formula	symmetry	system	method	result
CdHgSe2	P1	Al substituting for Hg (site 1 of 2), 1 in 8	r²SCAN+rVV10	substitution energy -1.16 eV
PtBi2Se	R-3m	(11-20) slab, slab thickness = 7.9 Å	HISS	calculated band gap 0.00 eV